| formula | case | method | remark | core-level Zr 3d5/2 binding-energy shift (relative to the substrate's own line) [eV] |
|---|---|---|---|---|
| hydroxylated monoclinic ZrO2(-111), with 4.5 bridging OH per nm² | surface Zr atom (bonded to 6 O, and to N of the adsorbate; 1.5 Å below the adsorbate-free surface's top heavy atom) beside reacted Hf(NEtMe)4 (turned into C12H33HfN4 (with H from the slab, on O and Zr)), coverage 0.75 per nm² | PBEsol ΔSCF on r2SCAN+rVV10 geometries | its lab check passed, but had no case like this; other products may be lower; less sure for a transition metal in a compound | 0.09 |